According to ωB97X-D3(BJ), the gas-phase protolysis SiH(N(CH3)2)3 + N2H4 → SiH(N(CH3)2)2(NHNH2) + HN(CH3)2 has a Si–N bond distance (reacting bond, first reactant) of 1.72 Å, a Si–N Mayer bond order in the first reactant (reacting bond) of 1.14, a Hirshfeld atomic charge on silicon in reactant 1 of 0.41 e, a length of the reacting H–N bond in the second reactant of 1.02 Å and a Mayer bond order of the second reactant's reacting hydrogen–nitrogen bond of 0.99.
At the B3LYP-D4/C-PCM level, the first saddle point along the reaction coordinate for Si–N cleavage by HF2⁻ in water (SiCN modeled as a SiF3-NHSi(CH3)3 cluster) (3 further explicit waters, etchant at 1 mol/L, associative path; at this point: Si-F forms and H transfer) shows a Si–N distance to the leaving group of 1.680 Å, an abs(ν_imag) of 153 cm-1, a length of the partially formed Si-F bond of 2.330 Å and a forming bond–leaving group bond angle of 82 degrees.
At the B3LYP-D4/C-PCM level, the first intermediate (IM1) in the aqueous reaction of the HF2⁻ ion with SiF3-N(SiH3)2 (silicon nitride cluster model, Si-N cleavage) (4 further explicit waters, etchant at 1 mol/L, associative path; at this point: adduct) shows a Si–N distance to the leaving group of 1.729 Å.
At the B3LYP-D4/C-PCM level, the second transition state in the aqueous cleavage of the Si-N bond of Si(NHSiH3)2(OH)-NHSiH3 (a cluster model of silicon nitride) by HO2⁻ (keeping its O-O bond) (3 further explicit waters, etchant at 1 mol/L, associative path; at this point: H transfer) shows a Si–N distance to the leaving group of 1.742 Å and an abs(ν_imag) of 867 cm-1.
At the B3LYP-D4/C-PCM level, the second transition state in the aqueous cleavage of the Si-N bond of Si(NH2)2(OH)-NH2 (a cluster model of silicon nitride) by HF with H3PO4 (3 further explicit waters, etchant at 1 mol/L, its parts already together, associative path; at this point: 2 H transfers) shows a Si–N distance to the leaving group of 1.979 Å and an abs(ν_imag) of 514 cm-1.
At the B3LYP-D4/C-PCM level, the first transition state in aqueous cleavage of the Si-N bond of Si(OH)F2-NHSiH3 (cluster model of silicon nitride) by HF with HCl (3 further explicit waters, etchant at 1 mol/L, its parts already together, associative path; at this point: Si-F forms and H transfer) shows a Si–N distance to the leaving group of 1.791 Å, an abs(ν_imag) of 230 cm-1, a length of the partially formed Si-F bond of 2.281 Å and a forming bond–leaving group bond angle of 80 degrees.
At the B3LYP-D4/C-PCM level, the first intermediate (IM1) in the aqueous reaction of the HF2⁻ ion with Si(NH2)3-NH2 (silicon nitride cluster model, Si-N cleavage) (no further explicit waters, etchant at 1 mol/L, associative path; at this point: adduct) shows a Si–N distance to the leaving group of 1.747 Å, an internuclear separation R(Si–F) of the new bond of 1.739 Å and an angle between the newly bound group and the leaving group at the reaction center of 91 degrees.
According to B3LYP-D4/C-PCM, the first intermediate in the aqueous cleavage of the Si-N bond of Si(OH)3-NHSi(OH)3 (a cluster model of silicon nitride) by H3PO4 (3 further explicit waters, etchant at 1 mol/L, associative path; at this point: adduct) has a Si–N distance to the leaving group of 2.033 Å.